Simulation summary

With DFT (PBEsol), we obtain for Mg3BN3 (space group P4/mmm, tetragonal) a minimum optical phonon frequency ω_min at the Γ point (imaginary modes negative) of 144.8 cm^-1, an orientation-averaged phonon thermal conductivity at 300 K of 15.45 W m-1 K-1, a basal-plane (⊥ c) lattice thermal conductivity at T = 300 K of 18.10 W m-1 K-1, a c-axis phonon thermal conductivity κph at T = 300 K of 10.15 W m-1 K-1 and an isotopically pure lattice thermal conductivity κ_pure at 300 K, averaged over x, y and z of 15.91 W m-1 K-1.
Calculations on L12 Pt3Ag with SevenNet-l3i5 (machine-learned potential) yield a minimum optical phonon frequency ω_min at the Γ point (imaginary modes negative) of 105.5 cm^-1.
Calculations on MnBeZn2O4 (space group I-42m, tetragonal) (-2.4% uniaxial strain along [110]) with PET-OMat-S (machine-learned potential) yield a minimum optical phonon frequency ω_min at the Γ point (imaginary modes negative) of 140.4 cm^-1.
Calculations on HgPb3S3Se (space group Pmmm, orthorhombic) with HSE06 hybrid DFT yield a minimum optical phonon frequency ω_min at the Γ point (imaginary modes negative) of -64.28 cm^-1.
Calculations on NaTlAu2Te2 (space group P-3m1, trigonal) with PET-OMAD-S (machine-learned potential) yield a minimum optical phonon frequency ω_min at the Γ point (imaginary modes negative) of 10.96 cm^-1.
With MACE-MPA-0 (machine-learned potential), we obtain for L12 Pt3Sn (space group Pm-3m) (+1% biaxial strain in the (111) plane, other dimensions held) a minimum optical phonon frequency ω_min at the Γ point (imaginary modes negative) of 73.82 cm^-1.
With BEEF-vdW, we obtain for BiScO2S (space group P4mm, tetragonal) a minimum optical phonon frequency ω_min at the Γ point (imaginary modes negative) of 33.07 cm^-1.
Calculations on Ti2RhPtGe2 (space group P-6m2, hexagonal) with PET-OMat-S (machine-learned potential) yield a minimum optical phonon frequency ω_min at the Γ point (imaginary modes negative) of 62.94 cm^-1.
Calculations on Ga4NP2As (space group Pm) with DFT (PBEsol) yield a minimum optical phonon frequency ω_min at the Γ point (imaginary modes negative) of 62.83 cm^-1.
With DFT-LDA, we obtain for cubic BAs (+3% uniaxial strain along [001], other dimensions held) a minimum optical phonon frequency ω_min at the Γ point (imaginary modes negative) of 680.6 cm^-1.
Calculations on Hf2NbSb (space group P4/mmm, tetragonal) with DFT (PBEsol) yield a minimum optical phonon frequency ω_min at the Γ point (imaginary modes negative) of 97.78 cm^-1.
With r2SCAN meta-GGA, we obtain for LiAuC2 (space group P-6m2, hexagonal) a minimum optical phonon frequency ω_min at the Γ point (imaginary modes negative) of 132.3 cm^-1.
Calculations on WAlO4 (space group Cmmm, orthorhombic) (-2% biaxial strain in the (001) plane) with DFT (PBEsol) yield a minimum optical phonon frequency ω_min at the Γ point (imaginary modes negative) of 122.2 cm^-1.
With DFT (PBEsol), we obtain for K2BaCdBiSb (space group I212121, orthorhombic) a minimum optical phonon frequency ω_min at the Γ point (imaginary modes negative) of 28.52 cm^-1.
With DFT-LDA, we obtain for Mo2SSeTe2 (space group R3m, rhombohedral) a minimum optical phonon frequency ω_min at the Γ point (imaginary modes negative) of 30.41 cm^-1.
Calculations on Ca2Si3O8 (space group C2/m, monoclinic) with DFT (PBEsol) yield a minimum optical phonon frequency ω_min at the Γ point (imaginary modes negative) of 151.1 cm^-1, an ε∞ (isotropic average) of 3.306 and a n∞ (orientational average) of 1.818.
Calculations on antiperovskite La3InO (space group Pm-3m, cubic) (at 0.5 GPa) with DFT (PBEsol) yield a minimum optical phonon frequency ω_min at the Γ point (imaginary modes negative) of 89.39 cm^-1.
Calculations on PtCu2Al (space group F-43m) with DFT (PBEsol) yield a minimum optical phonon frequency ω_min at the Γ point (imaginary modes negative) of 131.8 cm^-1.
Calculations on RhRuAl2 (space group Fm-3m) (on the lattice of RhCoAl2) with PET-OMAD-S (machine-learned potential) yield a minimum optical phonon frequency ω_min at the Γ point (imaginary modes negative) of 240.8 cm^-1.
With PET-OMAD-S (machine-learned potential), we obtain for Au2Ga2S3Se (space group C2, monoclinic) a minimum optical phonon frequency ω_min at the Γ point (imaginary modes negative) of -25.15 cm^-1.
Calculations on Cu3Sn2Pb (space group R32, rhombohedral) with DFT (PBEsol) yield a minimum optical phonon frequency ω_min at the Γ point (imaginary modes negative) of 62.33 cm^-1.
With DFT (PBEsol), we obtain for Li2ScO6Cl (space group R-3, rhombohedral) a minimum optical phonon frequency ω_min at the Γ point (imaginary modes negative) of 153.6 cm^-1.
With r2SCAN meta-GGA, we obtain for CsAgSnCl6 (space group P312) (+2.25% shear strain between [11-20] and [1-100]) a minimum optical phonon frequency ω_min at the Γ point (imaginary modes negative) of 20.12 cm^-1, an ε∞ (isotropic average) of 2.610 and a n∞ (orientational average) of 1.616.
Calculations on InGa2Ge (space group P4/mmm, tetragonal) with DFT (PBEsol) yield a minimum optical phonon frequency ω_min at the Γ point (imaginary modes negative) of 12.19 cm^-1.
Calculations on La2Pd2SnAs (space group P-6m2) (at 2 GPa) with PET-OMat-S (machine-learned potential) yield a minimum optical phonon frequency ω_min at the Γ point (imaginary modes negative) of -42.47 cm^-1.
With r2SCAN meta-GGA, we obtain for K3AgCl4 (space group Cmmm, orthorhombic) (on the lattice of K3NaCl4) a minimum optical phonon frequency ω_min at the Γ point (imaginary modes negative) of 26.85 cm^-1, an ε∞ (isotropic average) of 2.585 and a n∞ (orientational average) of 1.608.
With SevenNet-l3i5 (machine-learned potential), we obtain for NbPt4 (space group I4/m, tetragonal) a minimum optical phonon frequency ω_min at the Γ point (imaginary modes negative) of 80.89 cm^-1.
With PET-OMat-S (machine-learned potential), we obtain for YTeH (space group P63/mmc, hexagonal) a minimum optical phonon frequency ω_min at the Γ point (imaginary modes negative) of 92.71 cm^-1.
With HSE06 hybrid DFT, we obtain for Os4Si3Ge (space group R3, rhombohedral) a minimum optical phonon frequency ω_min at the Γ point (imaginary modes negative) of 132.8 cm^-1.
With DFT (PBEsol), we obtain for TiNi2 (space group Fd-3m) (+1.6% uniaxial strain along [001]) a minimum optical phonon frequency ω_min at the Γ point (imaginary modes negative) of -40.18 cm^-1.
Calculations on AgAl2O3Cl (space group Cm) with HSE06 hybrid DFT yield a minimum optical phonon frequency ω_min at the Γ point (imaginary modes negative) of 32.52 cm^-1.
With r2SCAN meta-GGA, we obtain for HfZr2TiO8 (space group Pm, monoclinic) a minimum optical phonon frequency ω_min at the Γ point (imaginary modes negative) of 15.39 cm^-1, an ε∞ (isotropic average) of 3.185 and a n∞ (orientational average) of 1.785.